With DFT-LDA, we obtain for Bi substituting for S (site 3 of 3) in CdS [R3m] (1 in 12) (remark: doubtful: the moment doesn't fit the electron count, so bands are partly filled on this k-mesh) a total spin magnetic moment of the cell of 0.592 μB and a highest spin moment of any atom of 0.120 μB.
With LDA+U, we obtain for a neutral missing phosphorus atom in Co2BaP2O8 [P-3] (39-atom host supercell) a total spin magnetic moment of the cell of 23 μB and a highest spin moment of any atom of 3.030 μB.
Calculations on iron on the cobalt site (13-fold site) in Co2Ti3 [P4/mmm] (substituted fraction x = 1/16) with r2SCAN meta-GGA (remark: doubtful) yield a total spin magnetic moment of the cell of 11.62 μB.
With PBEsol+D3(BJ), we obtain for a neutral missing indium atom (6-fold site) in barium indium oxide [Pmm2] (36-atom host supercell) (remark: doubtful: the moment doesn't fit the electron count, so bands are partly filled on this k-mesh) a total spin magnetic moment of the cell of 2.556 μB and a highest spin moment of any atom of 0.446 μB.
Calculations on As substituting for Te (site 1 of 5) in Pb6SnSe2Te5 [I4mm] (10% As) with HSE06 hybrid DFT (remark: doubtful) yield a total spin magnetic moment of the cell of 0.001 μB and a highest spin moment of any atom of 0.108 μB.
With HSE06 hybrid DFT, we obtain for a neutral missing nitrogen atom (site 1 of 3) in CrHf4N5 [R-3m] (40-atom host supercell) a total spin magnetic moment of the cell of 9.356 μB and a highest spin moment of any atom of 2.408 μB.
With vdW-DF-cx, we obtain for a neutral missing fluorine atom (next to 1 Ga) in GaCrAg2F8 [Cmmm] (24-atom host supercell) (remark: doubtful: the moment doesn't fit the electron count, so bands are partly filled on this k-mesh) a total spin magnetic moment of the cell of 6.259 μB and a highest spin moment of any atom of 2.754 μB.
With r2SCAN meta-GGA, we obtain for a neutral Cu interstitial in MnSb4Se7 [C2/m] (36-atom cell) (remark: not the ground state; doubtful: the moment doesn't fit the electron count, so bands are partly filled on this k-mesh) a total spin magnetic moment of the cell of 14.25 μB and a highest spin moment of any atom of 4.499 μB.
Calculations on a neutral missing nitrogen atom (site 1 of 4) in ordered Ga0.5Al2.5N2P [P3m1] (36-atom host supercell) with r2SCAN+rVV10 (remark: doubtful) yield a total spin magnetic moment of the cell of 0.354 μB and a highest spin moment of any atom of 0.017 μB.
Calculations on vanadium on the aluminum site in rhombohedral AlBiO3 (x_V = 7.14%) with N12 yield a total spin magnetic moment of the cell of 1.999 μB and a highest spin moment of any atom of 1.746 μB.
With DFT (PBEsol), we obtain for rhenium on the zirconium site (4-fold site) in Zr3GeO8 [I-42m] (x_Re = 16.7%) a total spin magnetic moment of the cell of 3 μB.
Calculations on a neutral missing aluminum atom in a sheet of AlNaP2Se6 (40-atom host supercell) with TM yield a total spin magnetic moment of the cell of 3 μB and a highest spin moment of any atom of 0.222 μB.
Calculations on a neutral Br vacancy in NaO2Br [P21/c] (32-atom cell) with r2SCAN+rVV10 (remark: doubtful) yield a total spin magnetic moment of the cell of 0.500 μB and a highest spin moment of any atom of 0.205 μB.
With vdW-DF-cx, we obtain for nickel on the rhodium site in a sheet of AlRhCl6 (substituted fraction x = 1/4) a total spin magnetic moment of the cell of 1 μB and a highest spin moment of any atom of 0.879 μB.
With DFT (PBEsol), we obtain for fluorine on the oxygen site (site 1 of 3) in Cr2ScRbO8 [C2/m] (substituted fraction x = 1/24) a total spin magnetic moment of the cell of 1 μB and a highest spin moment of any atom of 0.666 μB.
With r2SCAN meta-GGA, we obtain for iridium on the tin site in rock-salt stannous selenide [Fm-3m] (substituted fraction x = 1/16) (remark: doubtful: the moment doesn't fit the electron count, so bands are partly filled on this k-mesh) a total spin magnetic moment of the cell of 1.442 μB and a highest spin moment of any atom of 0.486 μB.